compound, system, theory, remark, result
the reaction CH3N(CH2)NH2* → CH3N(CH)NH2* + H* on Ni(111), -, rev-vdW-DF2, not checked against measurements, "energy change of the surface reaction, each species adsorbed on its own -0.13 eV"
the reaction CH3OH* → CH2OH* + H* on Ru/Si-terminated CsCl-type RuSi(110), -, optB88-vdW//rev-vdW-DF2, not checked against measurements, "energy change of the surface reaction, each species adsorbed on its own 0.59 eV"
CH2OH* → CH2* + OH* on Mo(111), -, r²SCAN+rVV10//rev-vdW-DF2, not checked against measurements, "energy change of the surface reaction, each species adsorbed on its own -1.36 eV"
a-SiO2 slab with 4.1 surface OH per nm², "reaction O-H* + MoO2Cl2 → O-MoO2Cl* + HCl at a full inhibitor layer of butylphosphonic acid (bound by BuPO3H2 + OH* → PC4H10O3* + H2O; 3.4 per nm²), less one molecule per cell,, 1.45 nm² periodic slab model", ωB97M-V//r²SCAN+rVV10, not checked against measurements; one patch of a glass that a learned potential made; the slab has a lower form, "reaction energy to the adsorbed products, relative to the separated reactants -0.40 eV"